Simulation summary

| compound | case | theory | remark | ²³Na A-tensor eigenvalue with the smallest absolute value [MHz] | A(²³Na) principal component of intermediate magnitude [MHz] | A(²³Na) principal component of largest magnitude [MHz] |
|---|---|---|---|---|---|---|
| B4 ZnO | Na-Li pair (NaZn–LiZn), charge -1, spin 1/2, about C1 symmetry, nucleus: Na with 4 O at 2.15 to 2.28 Å, part of the defect, 2.28 Å from the atom with the most spin | HSE | the isotropic part lacks core polarization | -5.89 | -5.95 | 13.6 |
| periclase (MgO) | Na-N pair (NaMg–NO), charge +1, spin 1/2, about Cs symmetry, nucleus: Na with 5 O at 2.20 to 2.23 Å and 1 N at 2.70 Å, part of the defect, 2.7 Å from the atom with the most spin | HSE | this charge is never the stable one; the isotropic part lacks core polarization | 0.28 | -1.54 | -1.62 |